Computed values

| compound | case | functional | remark | binding energy of occupied level 1 (counted from the highest, with levels of like energy grouped) [eV] | binding energy of occupied level 2 (counted from the highest, with levels of like energy grouped) [eV] | binding energy of occupied level 3 (counted from the highest, with levels of like energy grouped) [eV] | binding energy of occupied level 4 (counted from the highest, with levels of like energy grouped) [eV] | binding energy of occupied level 5 (counted from the highest, with levels of like energy grouped) [eV] | binding energy of occupied level 6 (counted from the highest, with levels of like energy grouped) [eV] |
|---|---|---|---|---|---|---|---|---|---|
| gaseous SeS2 | name: selenium disulfide | G0W0@ωB97X-D3(BJ)//ωB97X-D3(BJ) | spin-contaminated | 9.7 | 9.9 | 12.7 | 13.1 | 13.8 | 18.7 |